* NiSiP2 (P3m1, no. 156), Sb(Si), on 1 of 9 sublattice sites: PET-OMAD-S (machine-learned potential) substitution energy 1.32 eV
* SnGe4 (C2/m), Sb substituting for Sn, 1 in 6: PET-OMAD-S (machine-learned potential) substitution energy 0.08 eV
* NaCl-type CdSe, Br(Se), on 1 of 16 sublattice sites: optB88-vdW (remark: doubtful: it includes the strain energy of another functional's geometry) substitution energy -1.21 eV
* lanthanum lead sulfide (La5Pb3S) (P63/mcm, no. 193), Ga(Pb), on 1 of 12 sublattice sites: DFT-PBEsol substitution energy 0.76 eV